First-principles data

[r²SCAN] monoclinic Sr₂IrIn₂ [C2/m]: electron occupation of the 5d subshell per iridium atom = 8.4, DOS-weighted average of E − E_F over occupied Ir 5d states = -1.96 eV, electron occupation of the 5s subshell per indium atom = 1.4, DOS-weighted average of E − E_F over occupied In 5s states = -5.45 eV, electron occupation of the 5p subshell per indium atom = 2.5, DOS-weighted average of E − E_F over occupied In 5p states = -1.96 eV
[r²SCAN] monoclinic Zr₃Rh₂Si₄ [C2/m]: ε_1 at 633 nm = 0.44, imaginary relative permittivity (2nk) at 633 nm = 22